Calculated properties

compound	system	theory	remark	result
gaseous HfCl2Br	name: bromodichlorohafnium	r²SCAN-D4//ωB97X-D3(BJ)	not checked against measurements	vertical ionization energy 8.01 eV; first adiabatic ionization energy 7.71 eV; electron affinity at the fixed neutral geometry 1.11 eV; electron affinity E(optimized neutral) − E(optimized anion) 1.12 eV; anion VDE 1.24 eV
gaseous IrCl3Br	name: bromotrichloroiridium	PBE0-D3(BJ)//ωB97X-D3(BJ)	not checked against measurements; a ground state's spin is unsure	vertical ionization energy 10.08 eV; first adiabatic ionization energy 9.13 eV; electron affinity at the fixed neutral geometry 4.17 eV; electron affinity E(optimized neutral) − E(optimized anion) 4.38 eV
gaseous Mn(allyl)2	name: bis(allyl)manganese	B2GP-PLYP-D3(BJ)//ωB97X-D3(BJ)	not checked against measurements; a ground state's spin is unsure; spin-contaminated	vertical ionization energy 6.51 eV; adiabatic ionization energy (rearranged cation) 6.16 eV; electron affinity E(optimized neutral) − E(optimized anion) 0.36 eV
gaseous MoCl3(NH2)	name: amidotrichloromolybdenum	PBE0-D3(BJ)//ωB97X-D3(BJ)	not checked against measurements	vertical ionization energy 8.29 eV; first adiabatic ionization energy 7.97 eV; electron affinity at the fixed neutral geometry 1.41 eV; electron affinity E(optimized neutral) − E(optimized anion) 2.30 eV; anion VDE 3.25 eV
gaseous SiH2(OH2)	name: aquadihydridosilicon	PBE0-D3(BJ)//ωB97X-D3(BJ)	not checked against measurements	vertical ionization energy 7.97 eV; first adiabatic ionization energy 7.23 eV; adiabatic electron affinity (AEA) with the anion as a loose complex of fragments 1.08 eV; negative-ion vertical detachment energy (ion made up of loosely held fragments) 1.69 eV
gaseous GeOF	name: fluorooxogermanium	PBE0-D3(BJ)//ωB97X-D3(BJ)	not checked against measurements	vertical ionization energy 11.15 eV; first adiabatic ionization energy 10.37 eV; electron affinity at the fixed neutral geometry 2.97 eV; electron affinity E(optimized neutral) − E(optimized anion) 3.17 eV; anion VDE 3.36 eV
gaseous Zn(SMe)2	name: bis(methanethiolato)zinc	ωB97M-V//ωB97X-D3(BJ)	not checked against measurements	vertical ionization energy 8.92 eV; first adiabatic ionization energy 8.71 eV; electron affinity E(optimized neutral) − E(optimized anion) 0.59 eV; anion VDE 1.61 eV
gaseous CFCl3	name: trichlorofluoromethane	ωB97M-V//ωB97X-D3(BJ)	-	vertical ionization energy 11.66 eV